DFT-PBEsol run on single Mo adatom on Al(111) with 0.25 ML Mn substituted into the top layer (remark: the added element's arrangement is assumed) finished: nearest Al neighbor distance in the transition-state geometry of the most favorable hop = 2.42 Å, vertical distance above the clean surface's outermost atom at the saddle of the minimum-barrier hop = 1.69 Å, Bader charge at the saddle point for the most favorable hop = -1.43 e, adatom local spin magnetic moment, magnitude, by Hirshfeld analysis at the saddle of the minimum-barrier hop = 1.60 Bohr magnetons